Calculated properties

r2SCAN gives a neutral Cd vacancy (site 1 of 4) in Cd4Zn3S6Se [R3m] (42-atom cell) (remark: doubtful) a total spin moment per cell of 0.499 μ_B and a maximum spin magnetic moment on a single atom of 0.106 μ_B. LDA gives a neutral Mo-on-Nb antisite defect in Nb2W3Mo2 intermetallic [R-3m] (28-atom cell) an average DOS within approximately ±0.4 eV of the Fermi level of 0.473 states/eV per atom. rev-vdW-DF2 predicts that a neutral In-on-S antisite in In2SeS [P-3m1] (32-atom cell) has a calculated largest gap near EF of 0.421 eV and a calculated E_gap (HOMO-LUMO) of 0.000 eV. HSE12 gives the (100) face of H2MnOCl2 [Pnma] (13.3 Å film) a net magnetization of 0.8 μB per atom.